First-principles data

rev-vdW-DF2 run on MoO2(NH)* dissociation to MoO2* + NH* on β-Mo2N(001) (Mo/N termination) finished: Mo-N distance in the transition state (breaking bond) = 2.79 Å, magnitude of the transition state's imaginary frequency (rigid slab) = 142 cm-1, net Bader charge on the adsorbate in the transition state = -1.62 e, zero-point correction to the forward barrier = -0.03 eV